DFT results

At the HSE06//r²SCAN+rVV10 level, the removal of one surface atom as Si(g) on initially bare 4H-SiC(11-20), after adsorbing 7.5 S per nm² (1.07 nm² cell) (remark: not checked against measurements; an upper bound) shows a removal energy (at the easiest site found, with any ligands taken from the surface) of 7.89 eV.
According to r2SCAN meta-GGA, an O atom (bonded to 2 In, 1 Ga and 1 Zn at 1.84 to 2.39 Å) in a-InGaZnO (In:Ga:Zn = 2:1:3) (undefected host, quenched structure no. 7) (remark: such values missed their lab check; a learned potential made the glass) has a quadrupole coupling C_Q of ¹⁷O of -3.83 MHz and a field-gradient asymmetry η of 0.75.
At the LAK on r²SCAN geometries level, an O atom (bonded to 3 Ga; 2.60 Å from the defect) at an O vacancy (charge +2; the missing O was bonded to 3 Ga and 1 Zn; nearest metals Zn at 2.3 Å, Ga at 2.4 Å, Ga at 2.5 Å, Ga at 2.6 Å and Ga at 3.2 Å) in amorphous gallium-zinc oxide (5:1 Ga:Zn) (remark: such values missed their lab check; a learned potential made the glass; includes a lasting rearrangement of the glass) shows a quadrupole coupling C_Q of ¹⁷O of 5.80 MHz.
At the r2SCAN meta-GGA level, an In atom (bonded to 6 O; 3.89 Å from the defect) at an O vacancy with one H 2.8 Å away (charge -1; as H on metal; the missing O was bonded to 3 In and 1 Ga; the metals nearest to the vacant site are Ga at 1.4 Å, In at 2.0 Å, In at 2.5 Å, In at 3.6 Å and Ga at 3.9 Å) in a-InGaZnO (In:Ga:Zn = 3:1:1) (remark: such values missed their lab check, which had only other elements; a learned potential made the glass; metals trap two of the electrons, and in HSE06 such forms are almost never as stable as charge +1) shows a quadrupole coupling C_Q of ¹¹⁵In of 163 MHz and a field-gradient asymmetry η of 0.78.
At the HSE06 hybrid DFT level, Ge on Hf's site in HfZrO4 (Pc) (net spin 1 μB at charge -1 and 0 μB at charge -2) (remark: one charge is never the lowest (negative U)) shows a transition level above valence band (-1/-2) of 3.60 eV and a transition level below conduction band (-1/-2) of 2.02 eV.
At the DFT-LDA level, La-substituted Pbca HfO$_{2}$ (antipolar orthorhombic), La/(all cations) = 12.5%, compensating O vacancy site fraction = 3.12% (+2% biaxial strain relative to the polar phase's (111) plane, lowest-energy orientation for this phase, one Hf$_{28}$La$_{4}$O$_{62}$ SQS cell) (remark: not checked against measurements) shows a shortest edge of the pseudocubic cell of 5.066 Å, a middle edge of the pseudocubic cell of 5.131 Å and a longest edge of the pseudocubic cell of 5.242 Å.
According to r²SCAN+rVV10//rev-vdW-DF2, 5 Ti(C$_{6}$H$_{6}$)$_{2}$ + 2 Si$_{2}$Cl$_{6}$ + 6 H$_{2}$ → Ti$_{5}$Si$_{4}$ + 10 C$_{6}$H$_{6}$ + 12 HCl (Ti$_{5}$Si$_{4}$ solid, all other species gaseous) (remark: this method missed its lab check, putting depositions too far uphill) has an electronic reaction energy of 2.60 eV, a reaction free energy with each gas at 1 bar (200 °C) of -3.47 eV, a reaction free energy with each gas at 1 bar (300 °C) of -4.74 eV and a reaction free energy with each gas at 1 bar (400 °C) of -5.99 eV.
According to PBEsol ΔSCF on r²SCAN+rVV10 geometries, an N atom (in Cl3H2NW; bonded to 2 H and W) of the adsorbed product of the step O-WCl4* + NH3 → O-WCl3(NH2)* + HCl (earlier: WCl5 binds at O-H and loses Cl as HCl) on (101)-oriented α-cristobalite SiO$_{2}$ with a single-silanol surface concentration of 4.9 × 10¹⁴ cm⁻² (θ = 0.61 nm⁻²) (remark: not checked against measurements; the product may have lower forms) has a core-level N 1s binding-energy shift (relative to N bonded to 3 H in gaseous NH3) of -1.17 eV.
According to harmonic transition-state theory on optB88-vdW//rev-vdW-DF2, the reaction Mo(Cp)* → Mo* + (Cp)* on Mo(110) (remark: the same calculation in rev-vdW-DF2 missed its lab check on barriers; an adsorbate's ring lies on the surface, and has nearly left its metal) has a log10 of the forward rate constant in s⁻¹ (200 °C) of 11.4, a log10 of the forward rate constant in s⁻¹ (300 °C) of 11.7 and a log10 of the forward rate constant in s⁻¹ (400 °C) of 11.8.
According to r2SCAN meta-GGA, the Si–Zr complex ($\mathrm{Si_{Y}}$–$\mathrm{Zr_{Y}}$) in bixbyite Y$_{2}$O$_{3}$ (charge state 0, at the Y site coordinated by 6 O at 2.25–2.33 Å) (remark: such values missed their lab check) has an initial-state O 1s binding-energy shift from the perfect crystal (one atom 3.5 Å from the defect's centre) of 0.28 eV, an initial-state O 1s binding-energy shift from the perfect crystal (one atom 3.8 Å from the defect's centre) of 0.26 eV, an initial-state O 1s binding-energy shift from the perfect crystal (one atom 4.4 Å from the defect's centre) of -0.05 eV, an initial-state O 1s binding-energy shift from the perfect crystal (one atom 4.7 Å from the defect's centre) of -0.03 eV and an initial-state O 1s binding-energy shift from the perfect crystal (one atom 4.9 Å from the defect's centre) of 0.17 eV.
According to HSE06 (relaxed in HSE06), interstitial O in amorphous In-Ga-Zn oxide (In:Ga:Zn = 1:4:1) (mean over sites, Fermi level at the conduction band minimum, against ½O2) (remark: a learned potential made the glass; not checked against measurements, and a related check on crystals missed) has a formation energy (charge -1) of -0.04 eV.
According to PBE0-D3(BJ)//ωB97X-D3(BJ), the gas-phase dissociation MoO2Cl2(thf) → MoOCl2(thf) + O (thf: tetrahydrofuran) (remark: not checked against measurements; a ground state's spin is unsure) has a bond dissociation energy at 0 K of 5.38 eV.